magnesium phosphide Mg3P2 [Ia-3, cubic], vacancy on the P sublattice (VP), site 8a: 0 0 0 by DD-RSH-CAM => ε(3+/2+) − Ev 0.72 eV, Ec − ε(3+/2+) 1.85 eV, ε(2+/1+) − Ev 0.88 eV, Ec − ε(2+/1+) 1.70 eV, ε(1+/0) − Ev 2.31 eV, Ec − ε(1+/0) 0.26 eV